DFT-HSE06 gives rocksalt scandium mononitride in Fm-3m a density of states within about 0.4 eV of the Fermi energy of 0.002 states/eV per atom.